DFT results

We ran a hydrogen-like model (on r²SCAN's band mass) on Li on Be's site in ZnBeS2 (Pmc21) (remark: a hydrogen-like estimate) and found that its dopant acceptor level above the valence-band top is 0.14 eV and its defect's deepest level, from the nearer band edge is 0.14 eV.